Computed values

Experimentally, unstrained MgS (rock salt, Fm-3m) has a static permittivity of 11. When rock-salt MgS [Fm-3m] (+1.8% shear strain between [001] and [110]) is calculated with PBE, the ε(0) is 16.
When HfPtS<sub>2</sub>Se<sub>2</sub> [P2/m, #10] is calculated with MACE-MPA-0+D3(BJ) (machine-learned potential), the polycrystalline shear modulus in the Voigt-Reuss-Hill approximation is 18.68 GPa, the polycrystalline Young's modulus (Hill) is 49.06 GPa and the polycrystalline Poisson's ratio ν (Hill average) is 0.314.
We ran r²SCAN on barium strontium manganese oxide (BaSr<sub>2</sub>Mn<sub>2</sub>O<sub>5</sub>) [Immm, #71] and found that its magnetization M is 0.8 μB per atom.
We ran PBEsol on SnSi3 [R3m] and found that its min. optical phonon freq. at Γ (imag. as negative) is 74.22 cm-1.
When Ru (phase not stated) is measured, the band gap is 0 eV (a metal, no gap). We ran PBEsol on ruthenium [I4/mmm, #139] and found that its calculated E<sub>g</sub> is 0.0 eV.
We ran PBEsol on Cd<sub>2</sub>SSe [P3m1, #156] (at 1 GPa) and found that its (V − V<sub>0</sub>)/V<sub>0</sub> is -1.674 %.
When Sr<sub>2</sub>Y<sub>2</sub>CP<sub>2</sub> [P-6m2, #187] is calculated with PET-MAD-S 1.6 (machine-learned potential), the K<sub>0</sub> is 55 GPa.
When titanium chromium aluminum carbide (Ti<sub>3</sub>Cr<sub>3</sub>Al<sub>2</sub>C<sub>4</sub>) [P-3m1, #164] (fixed Ti<sub>3</sub>Ta<sub>3</sub>Al<sub>2</sub>C<sub>4</sub> cell) is calculated with PBE, the density of states N(E) averaged over approximately E<sub>F</sub> ± 0.4 eV is 0.667 states/eV per atom, the spin polarisation in the vicinity of the Fermi level is 40.66 % and the highest spin magnetic moment among all atomic sites is 1.664 μ_B.